Computed values

## SrIn2As2 (space group P63/mmc)
r2SCAN+rVV10 results
phonon MFP at 50% of cumulative κ_L at room temperature from the Boltzmann transport equation with r2SCAN: 37.1 nm
four-phonon scattering rate of heat-carrying phonons normalized to their total rate at room temperature (Boltzmann equation, r2SCAN functional): 6.9 %